Crystal; Symmetry; Method; Heat of formation [eV atom⁻¹]
tetragonal Sb₃Se₃O₂; #139; MACE-MPA-0+D3(BJ) (machine-learned potential); -0.73